Computed values

- apatite-type Ba5V3O12F: hybrid DFT (HSE06) computed energy band gap 5.7 eV
- C14H15BrN2O2 (space group C2, monoclinic): r²SCAN+rVV10 computed energy band gap 3.0 eV